Simulation summary

compound; symmetry; case; functional; remark; result
Al₃PAsSb; P3m1; As-site S (S_As) (site 1 of 2), 1 in 8; PET-OMAD-S (machine-learned potential); -; substitutional energy -0.48 eV
FeAl; Imma; (010) surface, 8.0 Å film; DFT-PBEsol; -; net spin moment 0.97 μB per atom
La₃PSe₂(010) slab; C2/m; 19.1 Å film; mBEEF; doubtful: it includes the strain energy of another functional's geometry; surface energy per unit area 1.14 J/m²
CsTlCu₂Cl₄; I222; -; HISS; -; calculated Eg 4.89 eV
Sc₂Ni₂O₇; Fd3̄m; Ni-site Pd (Pd_Ni), 1 in 8; hybrid DFT (HSE06); doubtful: two programs disagree under PBEsol; substitutional energy 1.24 eV
MnAuZn₂(100) slab; I4̄m2; 4.0 Å film; DFT (r2SCAN); -; "electronic density of states near the Fermi level (within about 0.2 eV) 0.518 states/eV per atom; max. atomic spin moment ms 4.397 Bohr magnetons"
Hf₄PtAu₇Al₄; F4̄3m; far pair; DFT (r2SCAN); doubtful; pair association energy (negative favors association) 0.292 eV
TaWMo2; Immm; (010) surface, 4.5 Å film; DFT (r2SCAN); -; work function φ 4.57 eV
Pd₂AgCu₃; -; film with its surfaces parallel to the (101) planes, about 8 Å thick ({310} on the underlying cubic axes), with Li for the outermost Cu; HISS; -; calculated Eg 0.00 eV
MnFe4Co; P3m1; (11-20) surface, 3.6 Å film; DFT-PBEsol; doubtful; "mean nearest-neighbour (NN) spacing 2.194 Å; geometric slab thickness excluding atomic radii 2.247 Å; shortest nearest-neighbor distance 2.132 Å"
La3Pd5Si; C2/m; Ni substituting for Pd (12-fold site), 1 in 20; DFT (r2SCAN); -; substitutional energy 1.05 eV
CeCuAl(101̄0) slab; P6̄2m; 5.9 Å film; DFT-PBEsol; -; work function φ 2.73 eV
NbW₅Mo₄; P4/mmm; -; DFT (r2SCAN); doubtful; electronic density of states near the Fermi level (within about 0.2 eV) 0.542 states/eV per atom
Sr₄YTe₅(110) slab; I4/m; 14.5 Å film; DFT (r2SCAN); -; electronic density of states near the Fermi level (within about 0.2 eV) 0.323 states/eV per atom
In₂GaPAs₂; Pm; neutral In on the Ga site (In_Ga) (next to 3 As and 1 P), 24-atom cell; r2SCAN0; -; "calculated max. energy gap near EF 1.622 eV; calculated HOMO-LUMO energy gap ΔEHL 1.622 eV"
LaPdCuSn₂(100) slab; P4/nmm; 6.7 Å film; DFT-PBEsol; -; electronic density of states near the Fermi level (within about 0.2 eV) 0.803 states/eV per atom
RbMnI3; P-1; -; hybrid DFT (HSE06); -; "calculated max. energy gap near EF 4.260 eV; calculated HOMO-LUMO energy gap ΔEHL 4.260 eV; max. atomic spin moment ms 4.493 Bohr magnetons"
CdZn4S5; Imm2; -; DFT-PBEsol; -; V/N 20.2 Å³/atom
WSTe; R3m; 2D form, 1 layer; PBEsol+D3(BJ)+SOC; doubtful; E_vac − E_VBM 5.77 eV
BaAuIn₂Ge; I4mm; neutral In on the Au site (In_Au), 25-atom cell, from the pure elements; r2SCAN+SOC; doubtful: it includes the strain energy of another functional's geometry; formation energy 0.89 eV
Ag₁₂CuAu; Cmmm; -; DFT (r2SCAN); -; "crystallographic density Dx 10.89 g/cm3; mean nearest-neighbour (NN) spacing 2.856 Å; length of lattice vector a 4.072 Å; unit-cell edge length b 28.56 Å; c-axis lattice parameter 4.076 Å; average nearest-neighbor distance around Cu (CN = 12) 2.843 Å"
Pb6SnSe4Te3; Cm; neutral Se vacancy (site 2 of 4), 42-atom cell, from the pure elements; MACE-MPA-0 (machine-learned potential); -; formation energy 1.55 eV
Ca2Cu3Zn; Fmmm; -; DFT (r2SCAN); -; electronic density of states near the Fermi level (within about 0.4 eV) 0.432 states/eV per atom
BaTiV₂O₈; C2/m; -; DFT (r2SCAN); -; min. optical phonon freq. at Γ (imag. as negative) 43.37 cm-1
BaPd₂PSb; Fmmm; P-site As (As_P), 1 in 6; DFT (r2SCAN); -; "length of lattice vector a 6.496 Å; unit-cell edge length b 6.500 Å; c-axis lattice parameter 21.18 Å; doped-site bond distance d_avg, averaged over the 4 nearest neighbours 2.572 Å; atomic volume change ΔΩ/Ω0 0.579 %"
Ga₅Al₃Sb₈; Amm2; Al-site Si (Si_Al) (site 2 of 2), 1 in 6; hybrid DFT (HSE06); -; "calculated max. energy gap near EF 0.680 eV; calculated HOMO-LUMO energy gap ΔEHL 0.000 eV"
TaWS₂Se₂; Cm; 2D form, 3 layers; TM; doubtful; work function φ 5.77 eV
V5Al; Cmmm; (100) surface, 4.3 Å film; DFT (LDA); -; work function φ 5.09 eV
InGaAl2N4; P3m1; neutral In vacancy (site 2 of 2), 48-atom cell; DD-r2SCANH; -; "calculated HOMO-LUMO energy gap ΔEHL 0.974 eV; net spin magnetisation per cell 3 Bohr magnetons; max. atomic spin moment ms 0.694 Bohr magnetons"
In5N2As2Sb; R3m; (11-20) surface, 4.0 Å film; hybrid DFT (HSE06); -; E_vac − E_VBM 5.59 eV
tungstenite (tungsten disulfide); P6₃/mmc; W-site Zr (Zr_W), 1 in 8; rVV10; -; substitutional energy -0.71 eV
Ca₂BiF(110) slab; P2₁/c; 10.6 Å film; DFT (LDA); -; E_vac − E_VBM 4.13 eV